DFT results

RbCaAcCl6 (space group P-31c, No. 163) | r2SCAN+rVV10 | theoretical least direct gap: 6.03 eV | theoretical band gap with spin-orbit coupling: 6.02 eV
Ni6SbTe2 (space group I4mm, No. 107) | r²SCAN | theoretical band gap with spin-orbit coupling: 0.00 eV
Au4In3Sn (space group I4/mmm, No. 139) | r²SCAN | states at the Fermi level: 0.37 per eV per atom
BaNi3FeO8 (space group C2/m, No. 12) | r2SCAN+U | volume: 14 Å³ per atom
Ca3Ga2GeSi (space group Imm2) | r²SCAN | states at the Fermi level: 0.24 per eV per atom
Li3ScTi2S6 (space group P-1, No. 2) | r²SCAN | mean Bader basin volume (Li): 3.6 Å³ | mean Bader basin volume (Sc): 9.8 Å³ | mean Bader basin volume (Ti): 9.7 Å³ | mean Bader basin volume (S): 27.0 Å³
Zr2VGe2 (space group P4/mbm) | r²SCAN | mean Bader charge (Zr): 1.35 e | mean Bader charge (V): 0.47 e | mean Bader charge (Ge): -1.58 e
Sc4TiAu5 (space group P4/mmm) | r²SCAN | log moment slope with log volume: 0.82 | hydrostatic bulk modulus: 120 GPa